Computed values

When tetragonal PtAu (P4/mmm) is calculated with DFT (PBEsol) (remark: doubtful: the cell and its end members may not have kept one structure), the enthalpy of mixing ΔH_mix with respect to pure Fm-3m platinum and Fm-3m gold is 83.70 meV per atom.